First-principles data

Within r2SCAN, FeMnAs2 (Pmc21) is found to have a density of 7.11 g cm⁻³, an energy above the convex hull of competing phases of 52 meV atom⁻¹, a cohesive energy of the solid of 3.63 eV atom⁻¹ and a N(EF) of 0.40 per eV per atom.
Within r2SCAN, MoPdBa2Te4 (P42/mcm) is found to have a density of 6.21 g cm⁻³, an energy above the convex hull of competing phases of 323 meV atom⁻¹, a cohesive energy of the solid of 3.77 eV atom⁻¹ and a N(EF) of 0.40 per eV per atom.
Within r²SCAN+rVV10, Ni2O(SO4)2·9H2O (P1) is found to have a density of 2.41 g cm⁻³ and an energy above the convex hull of competing phases of 49 meV atom⁻¹.
Within r²SCAN+rVV10, Co2B2O3Se3 (P1) is found to have a density of 4.76 g cm⁻³, an energy above the convex hull of competing phases of 77 meV atom⁻¹, a cohesive energy of the solid of 5.31 eV atom⁻¹ and a N(EF) of 0.18 per eV per atom.
SnSc2O5 (C2/c) was studied in r²SCAN+rVV10, where its density equals 5.15 g cm⁻³, its energy above the convex hull of competing phases equals 67 meV atom⁻¹ and its cohesive energy of the solid equals 6.38 eV atom⁻¹.
Nb2MnN3 (P63/mmc) was studied in r2SCAN, where its density equals 7.59 g cm⁻³, its energy above the convex hull of competing phases equals 14 meV atom⁻¹, its cohesive energy of the solid equals 6.16 eV atom⁻¹ and its N(EF) equals 0.19 per eV per atom.
Within r²SCAN+rVV10, ZrSc2Y2P3 (Imm2) is found to have a density of 4.59 g cm⁻³, a cohesive energy of the solid of 5.56 eV atom⁻¹ and a N(EF) of 0.511 per eV per atom.
MoCa3O5 (P21/c) was studied in r2SCAN, where its density equals 4.08 g cm⁻³, its energy above the convex hull of competing phases equals 143 meV atom⁻¹ and its cohesive energy of the solid equals 5.66 eV atom⁻¹.